When HfTiNbPb in P4mm, tetragonal is calculated with PBEsol, the Debye temperature from elastic constants is 267.4 K.

When Na2CdSTe in P3m1, trigonal is calculated with PBEsol+D3, the Debye temperature from elastic constants is 225.6 K.

We ran PBEsol on L10 VIr in P4/mmm and found that its Debye temperature from elastic constants is 418.4 K.

We ran PBEsol on MgLi2TiS4 in I-42m and found that its Debye temperature from elastic constants is 299.6 K.

When BeHgSnSe4 in I-4, tetragonal is calculated with PBEsol, the Debye temperature from elastic constants is 200.4 K.

We ran rev-vdW-DF2 on Ag2Bi2O2SSe in P4mm, tetragonal and found that its Debye temperature from elastic constants is 251.4 K.

When PtNi7B4 in Cmm2, orthorhombic is calculated with r2SCAN, the Debye temperature from elastic constants is 485.7 K.

When Ca3STe2 in P-3m1, trigonal is calculated with r2SCAN, the Debye temperature from elastic constants is 298.9 K.

When In2Al3As3P2 in Imm2 is calculated with PET-MAD-S 1.6 (machine-learned potential), the Debye temperature from elastic constants is 342.0 K.

We ran HSE06 on Mo2RhCo in P4/mmm, tetragonal and found that its Debye temperature from elastic constants is 542.2 K.

When Ag5Ni3 in P2/m, monoclinic is calculated with PBEsol, the Debye temperature from elastic constants is 278.9 K.

We ran r2SCAN on La3Au2Sn4 in C2/m, monoclinic and found that its Debye temperature from elastic constants is 214.8 K.

When GaAlBSb3 in Cm, monoclinic is calculated with PET-OMAD-S (machine-learned potential), the Debye temperature from elastic constants is 284.6 K.

When SrPtPb in P-6m2, hexagonal is calculated with MACE-MPA-0 (machine-learned potential), the Debye temperature from elastic constants is 139.1 K.

When CsRbBa2P2 in P-4m2, tetragonal is calculated with r2SCAN, the Debye temperature from elastic constants is 128.9 K.

We ran r2SCAN on Au8Zn2Al in C2/m, monoclinic and found that its Debye temperature from elastic constants is 126.6 K.